hybrid DFT (HSE06) predicts that Fr$_{2}$TeCl$_{6}$ (space group Fm-3m) (biaxial ε$_{∥}$ = +0.8%, (110) plane) has a calculated band gap E$_{g}$ of 3.62 eV.